Calculated properties

Q: What does Stillinger-Weber (force field) give for ordered Hg0.5Zn0.5Se in P63mc (remark: without LO-TO splitting)?
A: The highest-frequency Γ mode without LO–TO splitting is 317 cm^-1.

Task: estimate the DFT (PBEsol) result for V2LiNaSe4 in P2/m (under uniaxial strain of +1.5% in the [001] direction, other dimensions fixed).
Answer: calculated energy band gap 0.00 eV

Q: What does BLYP give for AuIr in Pm-3m (remark: doubtful)?
A: The atomic volume is 17.1 A^3/atom.

Task: estimate the optB88-vdW result for HfSiC2 in P3m1 (remark: doubtful: it includes the strain energy of another functional's geometry).
Answer: formation energy -0.19 eV/atom

Task: estimate the DFT (PBE) result for AgLiClBr in P3m1 (+2% biaxial strain in the (10-10) plane).
Answer: atomic volume 26.8 A^3/atom

Q: What does DFT (r2SCAN) give for MoNbCN in P3m1 (under uniaxial strain of +1.5% in the [0001] direction, other dimensions fixed)?
A: The average nearest-neighbor distance ⟨dNN⟩ is 2.185 Å, the minimum first-shell distance around C is 2.158 Å and the longest C bond length in the first coordination shell is 2.236 Å.

Task: estimate the rev-vdW-DF2 result for PbV2O6 in C2/m (+1% biaxial strain in the (001) plane).
Answer: elastic strain energy 0.974 meV atom⁻¹ and average in-plane stress (σxx + σyy)/2 (tensile > 0) 1.359 GPa

Q: What does PBE+D3(BJ) give for MoSSe in P-6m2 (P-6m2-ordered, unlike-pair fraction 30%)?
A: The atomic volume is 18.4 A^3/atom.